{"formula": "cubic W(1 1 0) surface", "sg": "Im-3m", "case": "11.3 Å thick", "xc": "r2SCAN meta-GGA", "work function [eV]": 4.82, "observed": "work function 5.25 eV (bcc, single crystal, (110) face, field emission retarding potential)"}
{"formula": "Cr3Si-type Mo3Si", "case": "Bi at the Si position, site fraction 1/8", "xc": "PET-MAD-S 1.6 (machine-learned potential)", "substitution energy [eV]": 3.16}
{"formula": "Sc4PdPt3Sb4", "sg": "P-43m", "xc": "DFT (PBEsol)", "formation energy [eV/atom]": -1.16}
{"formula": "trigonal GaAlInP3 (gallium aluminum indium phosphide)", "sg": "P3m1", "case": "(11-20) surface, 4.0 Å thick", "xc": "DFT (PBE)", "computed band gap [eV]": 2.01}
{"formula": "monoclinic Bi2AgS3Br", "sg": "P2_1/m", "xc": "DFT (PBEsol)", "computed band gap [eV]": 0.58}
{"formula": "delta-Ni2Si(0 1 0) surface", "case": "5.6 Å thick", "xc": "DFT (PBEsol)", "mean distance to the nearest neighbour [Å]": 2.285, "distance between the film's outermost nuclei [Å]": 3.849, "shortest distance between two atoms [Å]": 2.259}
{"formula": "In2Ga2STe3", "sg": "P3m1", "case": "Zn substituting for In (next to 1 In and 3 Te), 1 in 8", "xc": "HSE06 hybrid DFT", "remark": "doubtful", "net spin moment of the cell [μB]": 0.500, "largest spin moment on one atom [μB]": 0.092}
{"formula": "2H-SnS2", "sg": "P-3m1", "xc": "PBE+D3(BJ)", "computed band gap [eV]": 1.23, "observed": "band gap 2.1 eV (n-type)"}
{"formula": "monoclinic Al2In2N3P", "sg": "Cm", "case": "S at the N position (next to 2 Al), site fraction 1/12", "xc": "RPBE", "remark": "doubtful: it includes the strain energy of another functional's geometry", "substitution energy [eV]": -0.05}
{"formula": "AuZnGa", "sg": "P-62m", "case": "(10-10) surface, 6.3 Å film", "xc": "r2SCAN meta-GGA", "density of states within about 0.2 eV of the Fermi level [states/eV per atom]": 0.387}
{"formula": "monoclinic HfTa4NbC6 (hafnium tantalum niobium carbide)", "sg": "P2/m", "case": "O at the C position (site 1 of 4), site fraction 1/12", "xc": "DFT (PBEsol)", "density of states within about 0.4 eV of the Fermi level [states/eV per atom]": 0.290}
{"formula": "ZrO2", "sg": "Pca21", "case": "(100) surface, 5.3 Å film", "xc": "DFT (PBE)", "mean distance to the nearest neighbour [Å]": 2.019, "distance between the film's outermost nuclei [Å]": 4.550, "shortest distance between two atoms [Å]": 2.014}
{"formula": "Ga3AlAs4", "sg": "P1", "case": "neutral As vacancy (site 4 of 4), under +1% of biaxial strain in the (001) plane ({311} on the underlying cubic axes), 32-atom cell, from the pure elements", "xc": "r²SCAN+D4", "remark": "doubtful: it includes the strain energy of another functional's geometry", "formation energy [eV]": 4.17}
{"formula": "monoclinic Ga3AsPN", "sg": "P2_1", "xc": "PW91", "computed band gap [eV]": 1.24}
{"formula": "rhombohedral AlGaNAs(11-20) surface", "sg": "R3m", "case": "7.1 Å thick", "xc": "PBE+D3", "electron affinity [eV]": 4.50}
{"formula": "cubic Au(1 1 1) surface", "sg": "Im-3m", "case": "12.4 Å thick", "xc": "DFT-LDA", "density of states within about 0.2 eV of the Fermi level [states/eV per atom]": 0.258}
{"formula": "zinc-blende AlN", "xc": "r2SCAN meta-GGA", "shear modulus (Hill average) [GPa]": 132.2, "Young's modulus (Hill average) [GPa]": 327.9, "elastic constant C11 [GPa]": 307.8, "elastic constant C12 [GPa]": 161.6, "elastic constant C44 [GPa]": 196.5, "Poisson's ratio (Hill average)": 0.240, "observed": "AlN (P63mc): shear modulus 130.8 GPa, Young's modulus 345 GPa (298 K), Poisson's ratio 0.25 (ceramic, hot-pressed)"}
{"formula": "monoclinic Ga3InN4 (gallium indium nitride)", "sg": "Cm", "xc": "DFT (PBE)", "volume [Å³/atom]": 12.8}
{"formula": "monoclinic HfTiN2 (hafnium titanium nitride)", "sg": "P2/m", "case": "neutral missing Ti atom (site 2 of 2), supercell size: 24 atoms", "xc": "DFT (PBE)", "mean outward shift of the defect site's first shell of neighbours [Å]": 0.091, "largest shift of a host atom [Å]": 0.123}
{"formula": "Ti2SiGe", "sg": "C2/m", "case": "neutral Ti vacancy, 28-atom cell, from the pure elements", "xc": "DFT-LDA", "remark": "doubtful: it includes the strain energy of another functional's geometry", "formation energy [eV]": 2.20}
{"formula": "rhombohedral GeSb2Se4", "sg": "R3m", "xc": "DFT-LDA", "remark": "doubtful: it includes the strain energy of another functional's geometry", "formation energy [eV/atom]": -0.21}
{"formula": "WMoGe2Si2", "sg": "Cmmm", "case": "Ga substituting for Ge, 1 in 12", "xc": "r2SCAN meta-GGA", "density of states within about 0.4 eV of the Fermi level [states/eV per atom]": 0.168}
{"formula": "Mg2SSe", "sg": "P3m1", "case": "(11-20) surface, 8.3 Å film", "xc": "HSE06@PBE", "computed smallest direct gap [eV]": 4.006}
{"formula": "monoclinic Ag2CO3(0 0 1) surface", "case": "14.8 Å thick", "xc": "r2SCAN meta-GGA", "mean distance to the nearest neighbour [Å]": 1.578, "distance between the film's outermost nuclei [Å]": 13.78, "shortest distance between two atoms [Å]": 1.277}